Within r2SCAN meta-GGA, CaGe4O9 in No. 5 (-1% (010) biaxial strain) (remark: doubtful) is found to have a harmonic average of the effective mass of holes over crystal directions of 4.048 m₀.
Within vdW-DF3-opt2, C6H10N4O in No. 2 (remark: doubtful) is found to have a harmonic average of the effective mass of holes over crystal directions of 5.020 m₀.
Within r2SCAN meta-GGA, Cs2TlAlCl6 in No. 225 is found to have a harmonic average of the effective mass of holes over crystal directions of 1.337 m₀.
Al2SSe2 in No. 109 (-3.6% uniaxial deformation along [110]) was studied in rSCAN, where its harmonic average of the effective mass of holes over crystal directions equals 0.659 m₀.
Within SOGGA, Ac2S2Te in No. 164 is found to have a harmonic average of the effective mass of holes over crystal directions of 0.476 m₀.
Within PBEsol+D3(BJ), Cu2CdSiSe4 in No. 121 (remark: doubtful: the gap is so narrow that the bands may be inverted) is found to have a harmonic average of the effective mass of holes over crystal directions of 0.159 m₀.
CsKP3 in No. 69 was studied in MS-PBEl, where its harmonic average of the effective mass of holes over crystal directions equals 0.745 m₀.
Within GLLB-SC, Li3TaO4 (lithium orthotantalate) in No. 31 (under an applied pressure of 5 GPa) (remark: doubtful) is found to have a harmonic average of the effective mass of holes over crystal directions of 2.607 m₀.
Within mBJ, ZrGeO4 (zirconium germanate) in No. 119 is found to have a harmonic average of the effective mass of holes over crystal directions of 5.115 m₀.
Na2Ta2Se3S in P3m1 (-1% biaxial strain in the (0001) plane) was studied in GLLB-SC (remark: doubtful), where its harmonic average of the effective mass of holes over crystal directions equals 0.486 m₀.
Within WC, zinc blende magnesium telluride (under an applied pressure of 3 GPa) is found to have a harmonic average of the effective mass of holes over crystal directions of 0.406 m₀.
CCl3F3Si in No. 12 (+0.8% uniaxial deformation along [100]) was studied in r²SCAN+D3(BJ) (remark: doubtful), where its harmonic average of the effective mass of holes over crystal directions equals 2.697 m₀.
BiScO3 (bismuth scandate) in No. 160 was studied in r2SCAN meta-GGA, where its harmonic average of the effective mass of holes over crystal directions equals 2.535 m₀.
Within mBJ, Cs2SrSnGeSe4 in Cm (remark: doubtful) is found to have a harmonic average of the effective mass of holes over crystal directions of 0.685 m₀.
AgAl3P2Se2 in No. 115 (using the AgAl3As2Se2 cell parameters) was studied in DFT (PBEsol) (remark: doubtful), where its harmonic average of the effective mass of holes over crystal directions equals 0.444 m₀.
Mg4Ge3Se5Te2 in No. 160 was studied in r2SCAN meta-GGA, where its harmonic average of the effective mass of holes over crystal directions equals 0.636 m₀.
Within DFT-LDA, MgGa2SnN4 in No. 25 (remark: doubtful) is found to have a harmonic average of the effective mass of holes over crystal directions of 1.228 m₀.
AgAu2AsS4 in No. 31 was studied in r2SCAN meta-GGA (remark: doubtful), where its harmonic average of the effective mass of holes over crystal directions equals 0.754 m₀.
Tl2SnF2Cl4 in No. 12 (-2% (001) biaxial strain) was studied in r²SCAN+rVV10, where its harmonic average of the effective mass of holes over crystal directions equals 0.778 m₀, its strain energy Es equals 1.961 meV per atom and its average in-plane stress (σxx + σyy)/2 (tensile > 0) equals -0.544 GPa.
LuAuSSe in No. 12 was studied in TM, where its harmonic average of the effective mass of holes over crystal directions equals 0.336 m₀.
C6H7NO3 in No. 11 was studied in DFT-LDA (remark: doubtful), where its harmonic average of the effective mass of holes over crystal directions equals 2.588 m₀.
AsSeF in No. 186 was studied in r2SCAN meta-GGA, where its harmonic average of the effective mass of holes over crystal directions equals 1.026 m₀.
ZrMo2Se8 in P-3m1 was studied in mTASK, where its harmonic average of the effective mass of holes over crystal directions equals 0.565 m₀.
KInF3 in R3 was studied in DFT-LDA, where its harmonic average of the effective mass of holes over crystal directions equals 1.921 m₀.